Computed values

When a V_Te^0 center in a sheet of MoTe2 (36-atom cell, Te-rich) is calculated with SevenNet-0 (machine-learned potential), the energy of formation is 2.03 eV. We ran PBE+D3(BJ) on MoSSe in Cm, no. 8 and found that its a-axis length is 12.46 Å, its b-axis lattice constant is 3.217 Å, its unit-cell edge length c is 11.12 Å, its density ρ is 6.225 g/cm^3, its average nearest-neighbor distance is 2.440 Å and its conventional unit cell angle β is 97.67 deg.